Computed values

At the HSE06 on r2SCAN geometries level, an In atom (bonded to 5 O; 3.87 Å from the defect) at interstitial H (charge -1; as a hydroxyl; nearest metals Zn at 2.4 Å, Ga at 2.5 Å, In at 2.6 Å, In at 2.7 Å and Zn at 3.0 Å) in non-crystalline InGaZnO₄ formed by cooling at 3 kelvin per picosecond (remark: such values missed their lab check, which had only other elements; a learned potential made the glass; it may ionize in a larger cell; metals trap two of the electrons, and in HSE06 such forms are almost never as stable as charge +1; includes a lasting rearrangement of the glass) shows a ¹¹⁵In NQCC (C_Q) of 329 MHz.

According to DFT (r2SCAN), an In atom (bonded to 5 O; 2.34 Å from the defect) at an O vacancy (charge +2; the missing O was bonded to 3 In; nearest metals In at 2.3 Å, In at 2.3 Å, In at 2.5 Å, In at 3.1 Å and In at 3.2 Å) in amorphous In-Ga-Zn oxide (In:Ga:Zn = 10:1:1) (remark: such values missed their lab check, which had only other elements; a learned potential made the glass) has a ¹¹⁵In NQCC (C_Q) of 124 MHz and a η (EFG) of 0.89.

At the DFT (r2SCAN) level, an In atom (bonded to 5 O and 1 H; to 6 O without the defect; 2.03 Å from the defect) at an O vacancy holding two H (charge +2; as one H on metal and a hydroxyl; the missing O was bonded to 3 In and 1 Ga; nearest metals Ga at 1.7 Å, In at 2.3 Å, In at 2.6 Å, In at 2.9 Å and In at 3.3 Å) in amorphous mixed oxide of indium, gallium and zinc in the atomic proportions 3:1:1 (remark: such values missed their lab check, which had only other elements; a learned potential made the glass) shows a ¹¹⁵In NQCC (C_Q) of 200 MHz and a η (EFG) of 0.89.

According to LAK on r2SCAN geometries, an In atom (bonded to 4 O; to 5 O without the defect; 2.64 Å from the defect) at an O vacancy holding one H (charge +1; as H on metal; the missing O was bonded to 3 In and 1 Zn; nearest metals Zn at 1.8 Å, In at 2.1 Å, In at 2.3 Å, In at 2.6 Å and In at 3.4 Å) in amorphous In-Zn oxide (In:Zn = 2:1) (remark: such values missed their lab check, which had only other elements; a learned potential made the glass) has a ¹¹⁵In NQCC (C_Q) of 357 MHz.

At the LAK on r2SCAN geometries level, an In atom (neighbours O at 2.06, 2.11, 2.27 and 2.46 Å; H at 1.70 Å; nearest metal Ga at 3.28 Å; 1.7 Å from the defect) at an O vacancy holding one H (charge -1; as H on metal; the missing O was bonded to 3 In and 1 Ga; nearest metals Ga at 1.6 Å, In at 2.2 Å, In at 2.4 Å, In at 2.5 Å and Ga at 3.4 Å) in amorphous mixed oxide of indium, gallium and zinc in the atomic proportions 2:1:2 (remark: such values missed their lab check, which had only other elements; a learned potential made the glass; it may ionize in a larger cell; metals trap two of the electrons, and in HSE06 such forms are almost never as stable as charge +1; includes a lasting rearrangement of the glass) shows a ¹¹⁵In NQCC (C_Q) of -495 MHz and a η (EFG) of 0.51.

At the HSE06 on r2SCAN geometries level, an In atom (bonded to 6 O at 2.12 to 2.35 Å) in amorphous-phase In₂O₃ (defect-free, melt-quenched sample 2) (remark: such values missed their lab check, which had only other elements; a learned potential made the glass; the sign means little, as η is near 1) shows a ¹¹⁵In NQCC (C_Q) of 169 MHz.

At the DFT (r2SCAN) level, an In atom (bonded to 5 O; 3.82 Å from the defect) at an O vacancy holding one H (charge +1; as H on metal; the missing O was bonded to 3 In; nearest metals In at 2.0 Å, In at 2.0 Å, In at 2.2 Å, Ga at 3.5 Å and Zn at 3.7 Å) in amorphous mixed oxide of indium, gallium and zinc in the atomic proportions 3:1:2 (remark: such values missed their lab check, which had only other elements; a learned potential made the glass) shows a ¹¹⁵In NQCC (C_Q) of 258 MHz and a η (EFG) of 0.71.

According to HSE06 on r2SCAN geometries, an In atom (bonded to 6 O; 2.58 Å from the defect) at an O vacancy holding two H (charge +2; as one H on metal and a hydroxyl; the missing O was bonded to 3 In and 1 Zn; nearest metals In at 2.0 Å, Zn at 2.1 Å, In at 2.3 Å, In at 2.7 Å and Ga at 3.1 Å) in amorphous mixed oxide of indium, gallium and zinc in the atomic proportions 4:2:3 (remark: such values missed their lab check, which had only other elements; a learned potential made the glass) has a ¹¹⁵In NQCC (C_Q) of 284 MHz.